According to rigid-ion Morse (force field), O₄SiTi in C222₁ has an atomic volume of 19 Å^3/atom.

At the PET-OMAD-S (machine-learned potential) level, ordered Ga₀.₄Al₀.₆Sb₀.₈As₀.₂ in R3m shows an atomic volume of 28 Å^3/atom.

According to DFT (PBEsol), ordered Hf₀.₅Zr₀.₅C in P4/mmm has an atomic volume of 12 Å^3/atom.

At the SevenNet-0 (machine-learned potential) level, CeGd₃O₄ in Amm2 (at 10 GPa) shows an atomic volume of 18 Å^3/atom.

At the PET-OMat-S (machine-learned potential) level, TaTiSiGe in Pm shows an atomic volume of 16 Å^3/atom.

At the PET-OMAD-S+D3(BJ) (machine-learned potential) level, 3C-CGe shows an atomic volume of 12 Å^3/atom.

According to vdW-DF-cx, AsGa₂N in Cm (+0.5% biaxial strain in the (001) plane) has an atomic volume of 17 Å^3/atom.

According to PET-MAD-S 1.6 (machine-learned potential), Cd₄Mg₂S₃Se₃ in P3m1 (at 4 GPa) has an atomic volume of 25 Å^3/atom.

At the MACE-MPA-0 (machine-learned potential) level, TiV2NbO8 in C2/m shows an atomic volume of 11 Å^3/atom.

According to DFT (PBE), GeTiCSn in Pmm2 (-1% biaxial strain in the (001) plane) has an atomic volume of 19 Å^3/atom.

According to PET-MAD-S 1.6 (machine-learned potential), CGeSiSn in Cm (+3% biaxial strain in the (001) plane) has an atomic volume of 19 Å^3/atom.

According to DFT (PBEsol), MoNb₂Si₆ in C222 (-1.5% biaxial strain in the (001) plane) has an atomic volume of 14 Å^3/atom.

According to DFT (PBEsol), Ca₂K₃O₆Sb in Fddd (-2.4% uniaxial strain along [010]) has an atomic volume of 15 Å^3/atom.

At the DFT (PBEsol) level, AlBiO₄ in P4̄2₁m shows an atomic volume of 11 Å^3/atom.

According to DFT (PBEsol), IrPtTaW in Pmm2 (at 8 GPa) has an atomic volume of 15 Å^3/atom.

According to MACE-MPA-0 (machine-learned potential), CaOsS₃ in I4/mcm has an atomic volume of 19 Å^3/atom.

According to MACE-MPA-0 (machine-learned potential), BaO₉Ru₃Sr₂ in P4/mmm has an atomic volume of 13 Å^3/atom.

According to DFT-LDA, ordered Rb₀.₅K₀.₅Re₂As₂ in C2/m (+1.5% biaxial strain in the (010) plane) has an atomic volume of 22 Å^3/atom.

At the GFN1-xTB (tight binding) level, ordered Cd₀.₅Mg₀.₅Ga₂O₄ in F4̄3m shows an atomic volume of 12 Å^3/atom.

According to r2SCAN meta-GGA, B2NP in P-4m2 has an atomic volume of 9 Å^3/atom.

According to PBE+U, Pb2CrTaO6 in Fm-3m has an atomic volume of 13 Å^3/atom.

According to MACE-MPA-0 (machine-learned potential), NiSi₂Zr in Pmc2₁ has an atomic volume of 15 Å^3/atom.

According to r2SCAN meta-GGA, CuKO₃Y in Imm2 has an atomic volume of 13 Å^3/atom.

According to DFT (PBEsol), CoFe₆Mn in Pmm2 has an atomic volume of 10 Å^3/atom.